Simulation summary

formula & space group & system & method & remark & result \\
\hline
YRhH6 & R-3m & La substituting for Y, 1 in 8 & PET-OMat-S (machine-learned potential) & - & substitutional energy -0.5 eV \\
tetragonal GaB$_4$P$_4$Sb & I-4, No. 82 & neutral Ga antisite on the Sb site, 40-atom cell, from the pure elements & GGA-PBEsol & - & ΔE$_f$ 1.5 eV \\
tetragonal Sc$_3$RuPt$_2$ & P4/mmm, No. 123 & - & PET-OMAD-S (machine-learned potential) & - & volume 17 Å^3/atom \\
hexagonal Fe$_3$As & P6$_3$/mmc, No. 194 & (0001) surface plane, 8.4 Å film & HSE06 hybrid DFT & doubtful: it includes the strain energy of another functional's geometry & surface energy per unit area 1.1 J/m2 \\
monoclinic NbWPd$_2$Si$_2$ & P2$_1$/m, No. 11 & (010) surface plane, 3.7 Å film & r2SCAN+SOC & - & density of states within about 0.2 eV of the Fermi energy 0.604 states/eV per atom \\
trigonal NiAgCu$_2$Al$_6$ & P3m1, No. 156 & (11-20) surface plane, 6.2 Å film & r2SCAN meta-GGA & - & surface energy per unit area 1.2 J/m2 \\
trigonal MoP (molybdenum phosphide) & P3m1, No. 156 & Ca on the Mo site, 1 in 18 & r2SCAN meta-GGA & - & lattice constant a 3.266 Å; c-axis lattice parameter 3.195 Å; ⟨d⟩ from the doped site to its 6 NNs 2.597 Å; per-atom volume change ΔV/V$_0$ 2.342 % \\
Ti2Pd2InSb & Fdd2 & Cd substituting for In, 1 in 4 & HSE06 hybrid DFT & doubtful: the moment doesn't fit the electron count, so bands are partly filled on this k-mesh & calculated widest DOS gap near the Fermi level E$_F$ 0.393 eV; calculated gap between the highest occupied and lowest unoccupied levels 0.000 eV; net spin magnetisation per cell 0.503 Bohr magnetons; highest spin moment of any atom 0.225 Bohr magnetons \\